DFT results

formula; space group; case; theory; remark; result
bcc indium; -; sodium at a substitutional site (Na_{In}), 1 in 32; r2SCAN; doubtful; density of states N(E) averaged over approximately E_F ± 0.4 eV 0.498 states/eV per atom
IrRh2NiAl4; R-3m; (10-10) surface, 6.0 Å film; HSE06; -; work function φ 4.46 eV
CoNi3Si4; R3; neutral Si-on-Ni antisite, 32-atom cell; r2SCAN; -; density of states N(E) averaged over approximately E_F ± 0.4 eV 0.365 states/eV per atom
Y2AuZn; Fm-3m, #225; -; r2SCAN; -; a 7.153 Å
Tl6AsPO8; P3, #143; -; HSE06; -; formation energy referenced to the P63 phases of Tl3PO4 and Tl3AsO4 -0.011 meV per atom
Ca2PtSi; P21/m, #11; -; PET-OMAD-S (machine-learned potential); -; E_form -0.79 eV per atom
Ni2BiSbO8; Imm2, #44; -; vdW-DF-C09; doubtful: it includes the strain energy of another functional's geometry; formation energy referenced to the I41md phases of NiBiO4 and NiSbO4 6.785 meV per atom
VS (vanadium monosulfide); Pnma, #62; -; LDA; -; density of states N(E) averaged over approximately E_F ± 0.2 eV 0.952 states/eV per atom
CaCu2O3; Pmmn, #59; -; r2SCAN; -; V/N 12.2 Å3/atom
ZrMo2SiC4; P3m1, #156; (11-20) surface plane, 6.8 Å film; PET-OMat-S (machine-learned potential); -; γ_surf 1.86 J m-2
FeNi2InC; P4/mmm, #123; neutral antisite indium on the iron sublattice (In_{Fe}), 30-atom cell, from the pure elements; HSE06; "not the ground state; doubtful: it includes the strain energy of another functional's geometry"; E_form 2.62 eV
La3PSe2; Immm, #71; (001) surface plane, 19.2 Å film; PET-OMat-S (machine-learned potential); -; γ_surf 0.67 J m-2
NbRh8; I4/mmm, #139; -; PBEsol; -; density of states N(E) averaged over approximately E_F ± 0.2 eV 1.122 states/eV per atom
CrRh6Sn; P4/mmm; Ga substituting for Sn, 1 in 4; r2SCAN; -; "density of states N(E) averaged over approximately E_F ± 0.4 eV 0.877 states/eV per atom; spin polarization ratio near the Fermi energy 19.56 %; net spin magnetic moment per cell 4.071 Bohr magnetons; max. atomic spin moment m_s 2.350 Bohr magnetons"
Rb2CdCl2Br2; I4/mmm, #139; tellurium dopant on a bromine site (Te_{Br}), 1 in 10; r2SCAN+D3(BJ)-ATM; -; "net spin magnetic moment per cell 1 Bohr magnetons; max. atomic spin moment m_s 0.549 Bohr magnetons"
SrCaAg2; P4/mmm, #123; (110) surface plane, 8.0 Å film; PBEsol; -; γ_surf 0.63 J m-2